Formula; Space group; Functional; Remark; Result; expt.
K4Ti2NH2OF15; P1, triclinic; HSE06; -; theoretical minimum direct energy gap 4.88 eV; -
NaLiB4O7; Fdd2, orthorhombic; HSE06; -; theoretical minimum direct energy gap 7.87 eV; -
Cu2CdO2; P-4c2, tetragonal; HSE06; -; theoretical minimum direct energy gap 0.94 eV; -
In12P10S3; R3; HSE06; -; theoretical minimum direct energy gap 1.55 eV; -
V3As2Se3; P1, triclinic; r²SCAN+rVV10; -; theoretical minimum direct energy gap 0.26 eV; -
CmPS3; P-1, triclinic; HSE06+D3; -; "theoretical minimum direct energy gap 3.08 eV; mass density 5.36 g cm⁻³"; -
CuSc3O6; Pbam, orthorhombic; r²SCAN; -; theoretical minimum direct energy gap 0.81 eV; -
Ga2V2S5; R3m, rhombohedral; HSE06; -; theoretical minimum direct energy gap 1.63 eV; -
GeTaO4; C2/c, monoclinic; r²SCAN; -; theoretical minimum direct energy gap 2.78 eV; -
BaFe2O3; I41/amd, tetragonal; HSE06; -; theoretical minimum direct energy gap 2.05 eV; -
K3SmSb2; Ibam, orthorhombic; HSE06; 4f levels left out; "theoretical minimum direct energy gap 1.68 eV; theoretical band gap with SOC 1.61 eV"; -
TiO2; I-42d; HSE06; -; theoretical minimum direct energy gap 5.19 eV; TiO2 (anatase, I41/amd): smallest direct gap 3.5 eV